Computed values

- amorphous Al₂O₃/amorphous In₃GaZn₂O₈ heterostructure, In atom (bonded to 5 O at 2.00 to 2.36 Å; 2.2 Å from the defect's centre; 0.2 Å into the amorphous Al2O3 from the interface) at an O vacancy (charge +2; 1.1 Å into the amorphous In3GaZn2O8 from the interface) in a stack: HSE (remark: one small model of the interface; includes a wider rearrangement of the stack) IAO partial charge on In in the ground state 1.25 e
- amorphous SiO₂/amorphous InGaZnO₄ heterostructure, In atom (bonded to 5 O at 2.04 to 2.37 Å; 2.9 Å from the defect's centre; 2.2 Å into the amorphous InGaZnO4 from the interface) at a Ga vacancy with added H (charge 0; 2.8 Å into the amorphous InGaZnO4 from the interface) in a stack: HSE (remark: one small model of the interface; includes a wider rearrangement of the stack) IAO partial charge on In in the ground state 1.21 e
- amorphous HfO2 on amorphous InGa3Zn2O8, In atom (bonded to 6 O at 2.09 to 2.38 Å; 2.3 Å from the defect's centre; 2.8 Å into the amorphous InGa3Zn2O8 from the interface) at interstitial H (charge +1; 0.9 Å into the amorphous InGa3Zn2O8 from the interface) in a stack: HSE (remark: one small model of the interface) IAO partial charge on In in the ground state 1.24 e